Relaxed structures from a DFT study of Cr on Zr's site at the prismatic ⟨a⟩ edge dislocation in Zr (P63/mmc)

They can include metastable forms and reference structures, such as a clean host or a free molecule. Learned potentials proposed many of the starting structures, and made any amorphous part.

The defect in the dipole's cell (CrZr647), relaxed in PBEsol with the first 420 atoms held:
648
Lattice="42.8226 0 0 1.4974 33.2304 0 0 0 10.2462" pbc="T T T"
Zr 25.672 1.623 0.001
Zr 35.514 1.585 0.002
Zr 22.397 1.718 0.001
Zr 38.797 1.658 0.001
Zr 19.105 1.843 0.001
Zr 42.098 1.768 0.001
Zr 2.595 1.905 0.001
Zr 5.899 1.98 0.001
Zr 9.207 1.999 0
Zr 12.515 1.992 0
Zr 15.815 1.95 0.001
Zr 27.325 4.314 0.002
Zr 30.59 4.271 0.002
Zr 33.858 4.281 0.002
Zr 37.131 4.336 0.002
Zr 24.057 4.397 0.002
Zr 40.414 4.427 0.001
Zr 20.778 4.509 0.001
Zr 0.894 4.551 0.001
Zr 17.471 4.646 0.001
Zr 4.231 4.682 0.001
Zr 7.544 4.727 0
Zr 10.853 4.735 0
Zr 14.162 4.714 0.001
Zr 28.981 7.032 0.002
Zr 32.212 7.011 0.002
Zr 35.45 7.041 0.002
Zr 25.745 7.098 0.002
Zr 38.702 7.116 0.001
Zr 22.488 7.199 0.002
Zr 41.988 7.227 0.001
Zr 19.185 7.325 0.002
Zr 2.51 7.369 0
Zr 5.886 7.537 -0.001
Zr 15.815 7.493 0.002
Zr 9.193 7.571 0
Zr 12.492 7.559 0
Zr 27.467 9.833 0.002
Zr 30.615 9.784 0.002
Zr 33.768 9.786 0.002
Zr 36.917 9.84 0.002
Zr 24.33 9.92 0.002
Zr 40.05 9.937 0.001
Zr 21.213 10.041 0.002
Zr 43.151 10.082 0
Zr 18.153 10.219 0.001
Zr 3.355 10.304 0
Zr 6.324 10.525 0
Zr 15.158 10.459 0
Zr 9.267 10.57 -0.001
Zr 12.204 10.558 0.001
Zr 22.896 12.801 0.002
Zr 41.447 12.831 0.001
Zr 1.659 13.036 0
Zr 19.847 12.976 0.001
Zr 4.687 13.236 0
Zr 16.818 13.181 0.001
Zr 7.727 13.33 0
Zr 10.751 13.344 0
Zr 13.777 13.309 0.001
Zr 21.46 15.733 0.001
Zr 18.414 15.911 0.001
Zr 3.085 15.954 0
Zr 15.351 16.044 0
Zr 6.154 16.076 0
Zr 9.221 16.135 0
Zr 12.281 16.124 0
Zr 19.999 18.65 0.001
Zr 4.565 18.797 0
Zr 16.923 18.771 0
Zr 7.654 18.88 0
Zr 10.747 18.906 0
Zr 13.839 18.861 0
Zr 18.519 21.497 0
Zr 6.061 21.604 0
Zr 12.302 21.647 0
Zr 15.416 21.59 0
Zr 9.18 21.653 0
Zr 20.145 24.205 0
Zr 4.434 24.31 0.001
Zr 17.028 24.303 0
Zr 7.579 24.374 0
Zr 10.735 24.395 0
Zr 13.888 24.37 0
Zr 2.624 26.989 0.001
Zr 18.805 26.991 0
Zr 5.873 27.066 0.001
Zr 9.109 27.109 0
Zr 12.341 27.111 0
Zr 15.57 27.069 0
Zr 20.538 29.638 0
Zr 4.163 29.723 0.001
Zr 17.263 29.738 0
Zr 7.441 29.791 0
Zr 10.717 29.817 0
Zr 13.992 29.8 0
Zr 41.984 32.232 0.001
Zr 22.217 32.285 0.001
Zr 2.478 32.367 0.001
Zr 18.929 32.405 0.001
Zr 5.774 32.464 0.001
Zr 9.064 32.509 0
Zr 12.359 32.514 0
Zr 15.648 32.483 0.001
Zr 24.01 0.812 2.562
Zr 20.722 0.927 2.562
Zr 40.465 0.885 2.563
Zr 0.959 1.019 2.562
Zr 17.437 1.04 2.562
Zr 4.252 1.104 2.562
Zr 7.548 1.144 2.562
Zr 10.858 1.146 2.562
Zr 14.158 1.115 2.562
Zr 28.945 3.427 2.563
Zr 32.221 3.416 2.563
Zr 35.497 3.45 2.563
Zr 25.674 3.481 2.563
Zr 38.778 3.525 2.563
Zr 22.4 3.577 2.563
Zr 42.074 3.641 2.563
Zr 19.111 3.702 2.562
Zr 2.565 3.772 2.562
Zr 5.868 3.815 2.562
Zr 9.192 3.811 2.562
Zr 12.52 3.81 2.562
Zr 15.829 3.793 2.562
Zr 30.59 6.118 2.563
Zr 33.822 6.127 2.563
Zr 24.126 6.227 2.563
Zr 27.36 6.154 2.563
Zr 37.06 6.177 2.563
Zr 20.871 6.325 2.563
Zr 40.314 6.259 2.563
Zr 0.78 6.364 2.562
Zr 4.149 6.444 2.561
Zr 7.514 6.436 2.561
Zr 10.855 6.436 2.562
Zr 14.204 6.439 2.563
Zr 17.565 6.43 2.563
Zr 32.183 8.837 2.564
Zr 25.886 8.916 2.563
Zr 29.029 8.854 2.564
Zr 35.339 8.866 2.564
Zr 38.481 8.937 2.563
Zr 22.765 9.011 2.563
Zr 41.598 9.038 2.562
Zr 19.672 9.122 2.563
Zr 1.852 9.156 2.561
Zr 7.788 9.242 2.561
Zr 10.742 9.245 2.56
Zr 13.693 9.245 2.559
Zr 4.849 9.253 2.56
Zr 16.643 9.253 2.563
Zr 24.39 11.719 2.563
Zr 39.957 11.738 2.563
Zr 21.299 11.835 2.563
Zr 43.042 11.869 2.562
Zr 3.256 12.031 2.561
Zr 18.245 11.991 2.562
Zr 6.252 12.135 2.561
Zr 9.245 12.12 2.561
Zr 12.247 12.128 2.562
Zr 15.234 12.129 2.562
Zr 22.905 14.56 2.562
Zr 19.847 14.716 2.562
Zr 1.649 14.751 2.562
Zr 4.686 14.91 2.562
Zr 16.806 14.877 2.562
Zr 7.721 14.977 2.562
Zr 10.741 14.984 2.562
Zr 13.764 14.97 2.562
Zr 21.44 17.472 2.562
Zr 18.396 17.64 2.562
Zr 3.083 17.668 2.562
Zr 6.146 17.778 2.561
Zr 9.209 17.829 2.561
Zr 12.265 17.821 2.561
Zr 15.333 17.754 2.562
Zr 20.008 20.408 2.561
Zr 16.929 20.532 2.562
Zr 4.534 20.555 2.562
Zr 7.631 20.631 2.562
Zr 13.832 20.615 2.561
Zr 10.731 20.654 2.562
Zr 18.584 23.295 2.561
Zr 6 23.404 2.562
Zr 12.303 23.443 2.561
Zr 15.45 23.387 2.561
Zr 9.15 23.45 2.561
Zr 20.449 26.014 2.561
Zr 4.234 26.131 2.562
Zr 17.187 26.119 2.561
Zr 7.483 26.199 2.562
Zr 10.718 26.221 2.562
Zr 13.95 26.192 2.561
Zr 22.161 28.705 2.562
Zr 2.528 28.824 2.562
Zr 18.88 28.819 2.561
Zr 5.808 28.908 2.562
Zr 15.611 28.906 2.561
Zr 9.079 28.956 2.562
Zr 12.346 28.957 2.561
Zr 23.836 31.37 2.562
Zr 20.542 31.496 2.562
Zr 43.67 31.486 2.562
Zr 4.143 31.59 2.562
Zr 17.265 31.596 2.562
Zr 7.425 31.656 2.562
Zr 10.708 31.683 2.562
Zr 13.991 31.662 2.562
Zr 25.672 1.623 5.125
Zr 35.515 1.585 5.125
Zr 22.397 1.718 5.124
Zr 38.797 1.658 5.125
Zr 19.105 1.843 5.124
Zr 42.098 1.768 5.124
Zr 2.595 1.905 5.124
Zr 5.899 1.98 5.124
Zr 9.207 1.999 5.123
Zr 12.515 1.992 5.123
Zr 15.815 1.95 5.124
Zr 27.325 4.314 5.125
Zr 30.59 4.271 5.125
Zr 33.857 4.28 5.125
Zr 37.131 4.336 5.125
Zr 24.057 4.397 5.125
Zr 40.414 4.427 5.124
Zr 20.778 4.509 5.124
Zr 0.894 4.551 5.124
Zr 17.471 4.646 5.124
Zr 4.231 4.682 5.124
Zr 7.544 4.728 5.123
Zr 10.853 4.735 5.123
Zr 14.162 4.714 5.124
Zr 28.981 7.032 5.125
Zr 32.212 7.011 5.125
Zr 35.45 7.041 5.125
Zr 25.745 7.098 5.125
Zr 38.702 7.116 5.125
Zr 22.489 7.199 5.125
Zr 41.988 7.227 5.124
Zr 19.185 7.325 5.125
Zr 2.51 7.369 5.123
Zr 5.886 7.537 5.122
Zr 15.815 7.493 5.125
Zr 9.193 7.571 5.123
Zr 12.492 7.559 5.123
Zr 27.467 9.833 5.125
Zr 30.615 9.784 5.125
Zr 33.768 9.786 5.125
Zr 36.917 9.84 5.125
Zr 24.33 9.92 5.125
Zr 40.05 9.937 5.124
Zr 21.213 10.041 5.125
Zr 43.151 10.082 5.123
Zr 18.153 10.219 5.124
Zr 3.355 10.304 5.123
Zr 6.324 10.525 5.123
Zr 15.158 10.459 5.123
Zr 9.267 10.57 5.123
Zr 12.204 10.558 5.124
Zr 22.896 12.801 5.125
Zr 41.447 12.831 5.124
Zr 1.659 13.036 5.123
Zr 19.847 12.975 5.125
Zr 4.687 13.236 5.123
Zr 16.818 13.181 5.124
Zr 7.727 13.33 5.123
Zr 10.75 13.344 5.123
Zr 13.776 13.309 5.124
Zr 21.46 15.733 5.124
Zr 18.414 15.911 5.124
Zr 3.085 15.954 5.123
Zr 15.351 16.044 5.124
Zr 6.154 16.076 5.123
Zr 9.221 16.135 5.123
Zr 12.281 16.124 5.123
Zr 19.999 18.65 5.124
Zr 4.565 18.797 5.123
Zr 16.923 18.771 5.124
Zr 7.654 18.88 5.123
Zr 10.747 18.906 5.123
Zr 13.839 18.861 5.123
Zr 18.519 21.497 5.123
Zr 6.061 21.604 5.123
Zr 12.302 21.647 5.123
Zr 15.416 21.59 5.123
Zr 9.18 21.653 5.123
Zr 20.145 24.205 5.123
Zr 4.434 24.31 5.124
Zr 17.028 24.303 5.123
Zr 7.579 24.374 5.123
Zr 10.735 24.395 5.123
Zr 13.888 24.37 5.123
Zr 2.624 26.989 5.124
Zr 18.805 26.991 5.123
Zr 5.873 27.066 5.124
Zr 9.109 27.109 5.123
Zr 12.341 27.111 5.123
Zr 15.57 27.069 5.123
Zr 20.538 29.638 5.123
Zr 4.163 29.723 5.124
Zr 17.263 29.738 5.123
Zr 7.441 29.791 5.123
Zr 10.717 29.817 5.123
Zr 13.992 29.8 5.123
Zr 41.984 32.232 5.124
Zr 22.217 32.285 5.124
Zr 2.478 32.367 5.124
Zr 18.929 32.405 5.124
Zr 5.774 32.464 5.124
Zr 9.064 32.509 5.124
Zr 12.359 32.514 5.123
Zr 15.648 32.483 5.124
Zr 24.01 0.812 7.685
Zr 20.722 0.927 7.685
Zr 40.465 0.885 7.686
Zr 0.959 1.019 7.685
Zr 17.437 1.04 7.685
Zr 4.252 1.104 7.685
Zr 7.547 1.144 7.685
Zr 10.857 1.146 7.685
Zr 14.158 1.115 7.685
Zr 28.945 3.427 7.686
Zr 32.221 3.416 7.686
Zr 35.497 3.45 7.686
Zr 25.674 3.481 7.686
Zr 38.778 3.526 7.686
Zr 22.4 3.577 7.686
Zr 42.074 3.641 7.686
Zr 19.111 3.702 7.685
Zr 2.565 3.772 7.686
Zr 5.868 3.815 7.685
Zr 9.192 3.811 7.685
Zr 12.52 3.81 7.685
Zr 15.829 3.793 7.685
Zr 30.59 6.118 7.686
Zr 33.822 6.127 7.686
Zr 24.126 6.227 7.686
Zr 27.36 6.154 7.686
Zr 37.06 6.177 7.686
Zr 20.871 6.325 7.686
Zr 40.314 6.259 7.686
Zr 0.78 6.364 7.685
Zr 4.149 6.444 7.684
Zr 7.513 6.436 7.684
Zr 10.855 6.436 7.685
Zr 14.203 6.439 7.686
Zr 17.565 6.43 7.686
Zr 32.183 8.837 7.687
Zr 25.886 8.916 7.686
Zr 29.029 8.854 7.687
Zr 35.339 8.866 7.687
Zr 38.481 8.937 7.686
Zr 22.765 9.011 7.686
Zr 41.598 9.038 7.685
Zr 19.672 9.122 7.686
Zr 1.852 9.156 7.684
Zr 7.788 9.242 7.684
Zr 10.742 9.245 7.683
Zr 13.693 9.245 7.682
Zr 4.849 9.253 7.683
Zr 16.643 9.253 7.686
Zr 24.39 11.719 7.686
Zr 39.957 11.738 7.686
Zr 21.299 11.835 7.686
Zr 43.042 11.869 7.685
Zr 3.256 12.031 7.684
Zr 18.245 11.991 7.685
Zr 6.252 12.135 7.684
Zr 9.245 12.12 7.684
Zr 12.247 12.129 7.685
Zr 15.234 12.129 7.685
Zr 22.905 14.56 7.686
Zr 19.847 14.716 7.685
Zr 1.649 14.751 7.685
Zr 4.686 14.91 7.685
Zr 16.806 14.877 7.685
Zr 7.721 14.977 7.685
Zr 10.741 14.984 7.685
Zr 13.764 14.969 7.685
Zr 21.44 17.472 7.685
Zr 18.396 17.64 7.685
Zr 3.083 17.668 7.685
Zr 6.146 17.778 7.684
Zr 9.209 17.829 7.684
Zr 12.265 17.821 7.684
Zr 15.333 17.754 7.685
Zr 20.008 20.408 7.684
Zr 16.929 20.532 7.684
Zr 4.534 20.555 7.685
Zr 7.631 20.631 7.685
Zr 13.832 20.615 7.684
Zr 10.731 20.654 7.685
Zr 18.584 23.295 7.684
Zr 6 23.404 7.685
Zr 12.303 23.443 7.684
Zr 15.45 23.387 7.684
Zr 9.15 23.45 7.684
Zr 20.449 26.014 7.684
Zr 4.234 26.131 7.685
Zr 17.187 26.119 7.684
Zr 7.483 26.199 7.685
Zr 10.719 26.221 7.684
Zr 13.95 26.192 7.684
Zr 22.161 28.705 7.685
Zr 2.528 28.824 7.685
Zr 18.88 28.819 7.685
Zr 5.808 28.908 7.685
Zr 15.611 28.906 7.684
Zr 9.079 28.956 7.684
Zr 12.346 28.957 7.685
Zr 23.836 31.37 7.685
Zr 20.542 31.496 7.685
Zr 43.67 31.486 7.686
Zr 4.143 31.59 7.685
Zr 17.265 31.596 7.685
Zr 7.425 31.656 7.685
Zr 10.708 31.683 7.685
Zr 13.991 31.662 7.685
Zr 32.234 1.547 -0.001
Zr 28.95 1.558 0.004
Zr 29.077 12.615 0
Zr 25.98 12.691 0.002
Zr 38.375 12.69 0
Zr 27.577 15.476 0.003
Zr 24.508 15.575 0.003
Zr 39.825 15.582 0
Zr 42.863 15.773 0.003
Zr 26.105 18.341 0.006
Zr 29.164 18.266 0.009
Zr 38.23 18.319 0.011
Zr 23.056 18.492 -0.001
Zr 36.688 21.029 0.01
Zr 27.693 21.087 0.001
Zr 21.61 21.376 0.002
Zr 2.956 21.515 0.003
Zr 26.284 23.955 0.023
Zr 29.248 24.006 0.009
Zr 23.248 24.092 0.003
Zr 40.986 24.1 0.022
Zr 1.283 24.214 0
Zr 35.405 26.746 0.046
Zr 25.36 26.783 0.006
Zr 28.712 26.801 0.002
Zr 32.093 26.751 0.004
Zr 22.059 26.89 0.002
Zr 42.163 26.878 0.016
Zr 27.101 29.434 0.007
Zr 30.44 29.393 0.018
Zr 37.073 29.381 0.013
Zr 23.825 29.512 0
Zr 40.378 29.469 0
Zr 43.695 29.612 0.002
Zr 28.788 32.094 0.003
Zr 32.09 32.076 0.001
Zr 35.396 32.081 0.003
Zr 38.68 32.126 0.002
Zr 25.499 32.181 0.003
Zr 30.704 21.152 0.059
Zr 33.755 21.159 0.051
Zr 37.938 23.941 0.08
Zr 32.221 23.916 0.179
Cr 33.335 22.552 2.362
Zr 33.684 17.082 2.548
Zr 32.16 19.94 2.518
Zr 35.179 19.866 2.545
Zr 35.965 22.777 2.53
Zr 30.393 25.742 2.549
Zr 27.295 0.737 2.563
Zr 30.591 0.712 2.564
Zr 33.874 0.722 2.563
Zr 37.161 0.774 2.563
Zr 27.494 11.636 2.562
Zr 30.607 11.582 2.561
Zr 33.733 11.583 2.56
Zr 36.851 11.643 2.561
Zr 32.16 14.32 2.557
Zr 29.071 14.376 2.562
Zr 35.254 14.36 2.554
Zr 25.988 14.458 2.564
Zr 38.342 14.457 2.558
Zr 41.419 14.587 2.562
Zr 30.643 17.114 2.559
Zr 27.571 17.2 2.564
Zr 36.744 17.171 2.552
Zr 24.498 17.312 2.563
Zr 39.819 17.329 2.56
Zr 42.86 17.516 2.562
Zr 29.155 19.953 2.568
Zr 26.111 20.052 2.568
Zr 38.19 20.097 2.556
Zr 23.069 20.232 2.561
Zr 41.199 20.268 2.561
Zr 1.439 20.435 2.562
Zr 27.809 22.762 2.566
Zr 39.366 22.948 2.558
Zr 24.774 22.985 2.561
Zr 21.707 23.169 2.563
Zr 42.504 23.181 2.562
Zr 2.833 23.317 2.563
Zr 33.713 25.406 2.587
Zr 27.122 25.726 2.564
Zr 37.093 25.771 2.562
Zr 23.752 25.887 2.564
Zr 40.409 25.888 2.563
Zr 43.775 26.022 2.563
Zr 28.764 28.53 2.571
Zr 32.138 28.467 2.557
Zr 35.356 28.486 2.568
Zr 25.466 28.57 2.566
Zr 38.724 28.561 2.565
Zr 42.052 28.713 2.563
Zr 30.443 31.234 2.563
Zr 33.736 31.217 2.564
Zr 37.031 31.244 2.564
Zr 27.122 31.278 2.565
Zr 40.344 31.345 2.563
Zr 30.83 22.737 2.668
Zr 33.685 21.303 4.828
Zr 37.951 23.934 5.035
Zr 32.233 1.547 5.128
Zr 28.949 1.559 5.124
Zr 29.078 12.615 5.123
Zr 32.176 12.572 5.121
Zr 35.277 12.606 5.121
Zr 25.98 12.69 5.125
Zr 38.375 12.692 5.122
Zr 30.65 15.414 5.12
Zr 33.691 15.394 5.118
Zr 27.577 15.477 5.125
Zr 36.76 15.457 5.116
Zr 24.507 15.574 5.124
Zr 39.82 15.586 5.119
Zr 42.861 15.775 5.12
Zr 35.172 18.22 5.114
Zr 26.103 18.339 5.126
Zr 29.158 18.262 5.12
Zr 32.194 18.268 5.096
Zr 38.212 18.329 5.093
Zr 23.056 18.491 5.125
Zr 41.252 18.514 5.122
Zr 1.488 18.679 5.127
Zr 27.694 21.087 5.14
Zr 36.642 21.066 5.084
Zr 24.667 21.22 5.127
Zr 21.61 21.375 5.123
Zr 42.688 21.392 5.123
Zr 2.956 21.515 5.122
Zr 26.283 23.953 5.123
Zr 29.223 23.997 5.115
Zr 23.25 24.092 5.125
Zr 40.984 24.101 5.104
Zr 1.282 24.213 5.125
Zr 25.361 26.781 5.129
Zr 28.706 26.8 5.138
Zr 32.093 26.773 5.101
Zr 35.407 26.763 5.096
Zr 38.817 26.751 5.141
Zr 22.06 26.889 5.123
Zr 42.161 26.878 5.112
Zr 27.099 29.437 5.13
Zr 30.432 29.398 5.113
Zr 33.762 29.41 5.142
Zr 37.076 29.386 5.119
Zr 23.824 29.512 5.126
Zr 40.379 29.468 5.128
Zr 43.694 29.612 5.123
Zr 28.787 32.097 5.125
Zr 32.089 32.077 5.128
Zr 35.398 32.085 5.125
Zr 38.681 32.127 5.126
Zr 25.498 32.182 5.124
Zr 30.691 21.082 5.158
Zr 39.641 21.234 5.151
Zr 32.15 23.999 5.192
Zr 35.117 24.004 5.291
Zr 35.157 19.882 7.649
Zr 33.621 22.636 7.6
Zr 27.294 0.737 7.687
Zr 30.581 0.712 7.688
Zr 33.884 0.72 7.687
Zr 37.164 0.774 7.687
Zr 27.494 11.635 7.686
Zr 30.607 11.579 7.685
Zr 33.732 11.582 7.683
Zr 36.851 11.642 7.684
Zr 32.157 14.316 7.681
Zr 29.069 14.373 7.683
Zr 35.258 14.364 7.678
Zr 25.986 14.457 7.686
Zr 38.347 14.452 7.682
Zr 41.423 14.58 7.684
Zr 30.635 17.119 7.677
Zr 33.678 17.112 7.667
Zr 27.571 17.195 7.69
Zr 36.759 17.173 7.675
Zr 24.499 17.307 7.687
Zr 39.817 17.303 7.679
Zr 42.861 17.498 7.683
Zr 29.175 19.925 7.707
Zr 32.198 19.912 7.664
Zr 26.107 20.04 7.691
Zr 38.204 19.995 7.666
Zr 23.066 20.236 7.684
Zr 41.241 20.253 7.682
Zr 1.454 20.446 7.684
Zr 36.599 22.647 7.684
Zr 30.704 22.693 7.734
Zr 27.768 22.764 7.704
Zr 24.775 22.998 7.687
Zr 39.475 23.057 7.69
Zr 21.706 23.168 7.685
Zr 42.525 23.194 7.685
Zr 2.845 23.316 7.686
Zr 27.118 25.717 7.692
Zr 30.414 25.698 7.672
Zr 33.713 25.697 7.685
Zr 37.045 25.655 7.693
Zr 23.743 25.892 7.688
Zr 40.512 25.912 7.689
Zr 43.792 26.037 7.686
Zr 28.768 28.531 7.693
Zr 32.071 28.489 7.685
Zr 35.422 28.484 7.694
Zr 25.47 28.565 7.689
Zr 38.724 28.556 7.687
Zr 42.063 28.707 7.686
Zr 30.428 31.225 7.687
Zr 33.743 31.234 7.688
Zr 37.042 31.237 7.688
Zr 27.117 31.278 7.689
Zr 40.349 31.346 7.687
Zr 35.08 23.968 10.039
Zr 32.176 12.571 10.244
Zr 35.278 12.605 10.242
Zr 30.647 15.411 10.241
Zr 33.692 15.392 10.233
Zr 36.764 15.455 10.238
Zr 32.184 18.249 10.225
Zr 35.184 18.216 10.23
Zr 41.26 18.508 10.244
Zr 1.49 18.678 10.242
Zr 24.666 21.217 10.243
Zr 39.65 21.221 10.213
Zr 42.692 21.39 10.245
Zr 38.817 26.756 10.233
Zr 33.754 29.401 10.234
